TiMoGe2 [P4mm] by DFT (PBEsol) → heat of formation -0.36 eV atom⁻¹
trigonal trimagnesium diantimonide, -1.5% uniaxial deformation along [11-20], cell otherwise fixed by WC → theoretical bandgap 0.23 eV [experiment: unstrained Mg3Sb2 (P-3m1): band gap 0.8 eV]